DFT results

Compound & System & Method & Remark & Result \\
\hline
hydrogenated amorphous silicon-carbon alloy (a-SiC:H) with 42 at.% H (model composition Si$_{40}$C$_{44}$H$_{60}$) & reaction Si-C + HCl → Si-Cl + H-C of one molecule with one Si-C bond, representative Si–C bond of 1.92 Å, attacked Si 4-coordinated by C, leaving C bonded to 2 H and 2 Si at 103°, 109° and 120° to the bond, transition state & r²SCAN+rVV10 & the glass is a bond-switching model & imaginary wavenumber with the rest of the glass held still 99 cm-1; distance from the attacked Si to the leaving C 2.18 Å; distance from the attacked Si to the molecule's Cl 3.38 Å; distance from the molecule's Cl to the transferred H 1.77 Å; distance from the leaving C to the transferred H 1.20 Å \\
amorphous WO3 & reaction W-O + H2S → W-SH + H-O of one molecule with one W-O bond, at one 1.94 Å bond picked for a low transition state, with the attacked W bonded to 5 O, and the leaving O to 2 W at an angle of 105° to the bond, at the transition state & r²SCAN+rVV10 & a learned potential made the glass; other bonds change too; its cells are open ones, with large voids; the attacked bond doesn't fully break & imaginary wavenumber with the rest of the glass held still 962 cm-1; distance from the attacked W to the leaving O 2.15 Å; distance from the attacked W to the molecule's S 2.55 Å; distance from the molecule's S to the transferred H 1.60 Å; distance from the leaving O to the transferred H 1.23 Å \\
Zr$_{2}$Al$_{2}$O$_{7}$ with an amorphous structure & reaction Al-O + H2 → Al-H + H-O of one molecule with one Al-O bond, at one 2.08 Å bond picked as typical, with the attacked Al bonded to 5 O, and the leaving O to 2 Al and 2 Zr at angles of 91°, 94° and 109° to the bond, at the transition state & r²SCAN+rVV10 & a learned potential made the glass; other bonds change too; a higher saddle may lie on the way & imaginary wavenumber with the rest of the glass held still 277 cm-1; distance from the attacked Al to the leaving O 3.11 Å; distance from the attacked Al to the molecule's attacking H 1.94 Å; distance from the molecule's attacking H to the transferred H 0.90 Å; distance from the leaving O to the transferred H 1.30 Å \\
Si$_{40}$O$_{40}$N$_{18}$C$_{10}$H$_{14}$ model of amorphous SiOCN with 11 at.% hydrogen & reaction Si-O + CH3OH → Si-OCH3 + H-O of one molecule with one Si-O bond, transition state for one 1.63 Å Si–O bond chosen for a low TS energy, attacked Si bonded to 4 O, leaving O bonded to 2 Si with a bond angle of 144° & r²SCAN+rVV10 & the glass is a bond-switching model & imaginary wavenumber with the rest of the glass held still 807 cm-1; distance from the attacked Si to the leaving O 1.93 Å; distance from the attacked Si to the molecule's O 1.80 Å; distance from the molecule's O to the transferred H 1.24 Å; distance from the leaving O to the transferred H 1.19 Å \\
hydrogenated amorphous silicon carbonitride (a-SiCN:H, 21 at.% H, Si$_{46}$N$_{32}$C$_{26}$H$_{28}$ cell) & reaction Si-H + HBr → Si-Br + H2 of one molecule with one Si-H bond, at one 1.49 Å bond picked for a low transition state, with the attacked Si bonded to H at 1.49, N at 1.81, C at 1.94 and C at 2.13 Å, and the leaving H to 1 Si, at the transition state & r²SCAN+rVV10 & the glass is a bond-switching model; the highest of 2 saddles & imaginary wavenumber with the rest of the glass held still 27 cm-1; distance from the attacked Si to the leaving H 2.90 Å; distance from the attacked Si to the molecule's Br 3.59 Å; distance from the molecule's Br to the transferred H 2.59 Å; distance from the leaving H to the transferred H 0.76 Å \\
Y$_{2}$Si$_{2}$O$_{7}$ with an amorphous structure & reaction Y-O + NH3 → Y-NH2 + H-O of one molecule with one Y-O bond, at one 2.26 Å bond picked for a low transition state and for a low product, with the attacked Y bonded to 8 O, and the leaving O to 1 Si and 2 Y at angles of 98° and 141° to the bond, at the transition state & r²SCAN+rVV10 & a learned potential made the glass; other bonds change too; the attacked bond doesn't fully break & imaginary wavenumber with the rest of the glass held still 434 cm-1; distance from the attacked Y to the leaving O 2.70 Å; distance from the attacked Y to the molecule's N 2.32 Å; distance from the molecule's N to the transferred H 1.95 Å; distance from the leaving O to the transferred H 0.99 Å \\
LaAlO$_{3}$ with an amorphous structure & reaction Al-O + NH3 → Al-NH2 + H-O of one molecule with one Al-O bond, TS, representative 1.79 Å bond, attacked Al with 4 O neighbours, leaving O with 2 Al + 1 La neighbours at 93° and 126° to the bond & r²SCAN+rVV10 & a learned potential made the glass; other bonds change too; the attacked bond doesn't fully break & imaginary wavenumber with the rest of the glass held still 1088 cm-1; distance from the attacked Al to the leaving O 1.93 Å; distance from the attacked Al to the molecule's N 1.94 Å; distance from the molecule's N to the transferred H 1.32 Å; distance from the leaving O to the transferred H 1.21 Å \\